Computed values

At the PBEsol+SOC level, B4 Fe1 Ta1(11-20) surface (P6/mmm, hexagonal) (6.2 Å film) (remark: doubtful: it includes the strain energy of another functional's geometry) shows an E$_{surf}$ of 2.96 J m⁻².
At the r2SCAN+rVV10 level, the (100) surface of FrNa2SbS4 (I-42m) (3.7 Å film) shows an E$_{surf}$ of 0.34 J m⁻².
At the SG4 level, Ag2 Ba1 In1 Sn1(1 0 0) surface (Imm2, orthorhombic) (9.4 Å film) (remark: doubtful: it includes the strain energy of another functional's geometry) shows an E$_{surf}$ of 0.66 J m⁻².
At the SOGGA level, In1 Sb1 Sn1(11-20) surface (P6$_{3}$mc, hexagonal) (8.5 Å film) (remark: doubtful: it includes the strain energy of another functional's geometry) shows an E$_{surf}$ of 0.51 J m⁻².
At the r2SCAN+SOC level, the (10-11) surface of Sc4HfAl2 (R-3m) (12.3 Å film) (remark: doubtful: it includes the strain energy of another functional's geometry) shows an E$_{surf}$ of 1.49 J m⁻².
At the DFT-LDA level, Ba2 Ga2 Pd1(0 0 1) surface (C2/m, monoclinic) (10.6 Å film) (remark: doubtful: it includes the strain energy of another functional's geometry) shows an E$_{surf}$ of 0.74 J m⁻².
At the optB88-vdW level, the (001) surface of NiSiO3 (C2/c) (7.3 Å film) (remark: doubtful: it includes the strain energy of another functional's geometry) shows an E$_{surf}$ of 1.44 J m⁻².
At the r²SCAN level, the (10-11) surface of Ti2Au2C (R-3m) (10.5 Å film) shows an E$_{surf}$ of 1.63 J m⁻².
According to HISS, Fe1 Zn2(0 0 1) surface (Cmcm, orthorhombic) (6.3 Å film) (remark: doubtful: it includes the strain energy of another functional's geometry) has an E$_{surf}$ of 1.11 J m⁻².
At the SCAN+rVV10 level, Au1 La1 Y1 Zn1(1 1 0) surface (P4mm, tetragonal) (10.2 Å film) (remark: doubtful: it includes the strain energy of another functional's geometry) shows an E$_{surf}$ of 1.10 J m⁻².
According to DFT-LDA, Ag2 Ca1 Zn2(1 0 0) surface (I4/mmm, tetragonal) (6.3 Å film) (remark: doubtful: it includes the strain energy of another functional's geometry) has an E$_{surf}$ of 1.02 J m⁻².
At the r²SCAN level, the (010) surface of BaLa5Sb6 (C2/m) (6.9 Å film) shows an E$_{surf}$ of 1.05 J m⁻².
According to GGA-PBEsol, Cd1 Hg1 S2(1 0 0) surface (Pna2$_{1}$, orthorhombic) (14.3 Å film) has an E$_{surf}$ of 0.30 J m⁻².
At the OFR2 level, Mg1 Te2 Zn1(0 1 0) surface (Pna2$_{1}$, orthorhombic) (17.7 Å film) (remark: doubtful: it includes the strain energy of another functional's geometry) shows an E$_{surf}$ of 0.32 J m⁻².
At the vdW-DF-cx level, the (110) surface of VW2Ge3Si3 (I4mm) (9.1 Å film) (remark: doubtful: it includes the strain energy of another functional's geometry) shows an E$_{surf}$ of 2.36 J m⁻².
At the PET-OMat-S (machine-learned potential) level, Al6 Cu5 Rh1(0 1 0) surface (Cmmm, orthorhombic) (18.9 Å film) shows an E$_{surf}$ of 1.00 J m⁻².
According to BEEF-vdW, Mo1 Si1 Ta1(0 1 0) surface (Ima2, orthorhombic) (12.0 Å film) (remark: doubtful: it includes the strain energy of another functional's geometry) has an E$_{surf}$ of 3.05 J m⁻².
At the r2SCAN+SOC level, B4 Re1 U1(0 1 0) surface (Cmmm, orthorhombic) (4.6 Å film) (remark: doubtful: it includes the strain energy of another functional's geometry) shows an E$_{surf}$ of 2.87 J m⁻².
According to PET-MAD-S 1.6 (machine-learned potential), Cu8 Se1(1 0 0) surface (I4/mmm, tetragonal) (15.6 Å film) has an E$_{surf}$ of 1.10 J m⁻².
At the PET-OMAD-S (machine-learned potential) level, Cu4 Y1 Zn2(1 0 0) surface (I4/mmm, tetragonal) (9.5 Å film) shows an E$_{surf}$ of 1.61 J m⁻².
At the HSE level, Al1 As1 In1 Sb1(11-20) surface (P3m1, trigonal) (8.6 Å film) shows an E$_{surf}$ of 0.42 J m⁻².
According to mBEEF, Ag1 Pd2 Sb1(1 1 0) surface (Fm-3m, cubic) (9.1 Å film) (remark: doubtful: it includes the strain energy of another functional's geometry) has an E$_{surf}$ of 0.68 J m⁻².
At the r²SCAN level, Au8 Cu1 Ge2(0 1 0) surface (C2/m, monoclinic) (5.3 Å film) shows an E$_{surf}$ of 0.76 J m⁻².
At the r²SCAN level, As1 Ru1 Sb1(0 1 0) surface (P2$_{1}$/c, monoclinic) (12.8 Å film) shows an E$_{surf}$ of 1.26 J m⁻².
According to rSCAN, Hg1 K1 Se1(0 0 1) surface (C2/m, monoclinic) (7.2 Å film) (remark: doubtful: it includes the strain energy of another functional's geometry) has an E$_{surf}$ of 0.16 J m⁻².
According to r²SCAN, Cl4 Cu2 K1 Tl1(0 1 0) surface (I222, orthorhombic) (7.4 Å film) (remark: doubtful: the cells may differ in a second way, such as a distortion that only some of them made, so their differences needn't come from the stated change) has an E$_{surf}$ of 0.17 J m⁻².
At the r²SCAN level, L21 Ni$_{2}$MnSn(1 1 0) surface (8.4 Å film) (remark: doubtful: it includes the strain energy of another functional's geometry) shows an E$_{surf}$ of 1.29 J m⁻².
At the PET-OMAD-S (machine-learned potential) level, the (100) surface of Ag5Cu2 (C2/m) (4.7 Å film) shows an E$_{surf}$ of 1.28 J m⁻².
According to MACE-MPA-0 (machine-learned potential), the (11-20) surface of Mg2RuSn (P63/mmc) (9.1 Å film) has an E$_{surf}$ of 0.93 J m⁻².
At the r²SCAN level, fluorite-type PtSn$_{2}$(3 1 1) surface (Fm-3m, cubic) (9.7 Å film) shows an E$_{surf}$ of 0.76 J m⁻².
According to optB88-vdW, tetragonal FeSi$_{2}$(0 0 1) surface (15.3 Å film) (remark: doubtful: it includes the strain energy of another functional's geometry) has an E$_{surf}$ of 2.09 J m⁻².
According to PET-MAD-S 1.6 (machine-learned potential), Al1 Au1(1 0 0) surface (I4/mcm, tetragonal) (13.1 Å film) has an E$_{surf}$ of 0.63 J m⁻².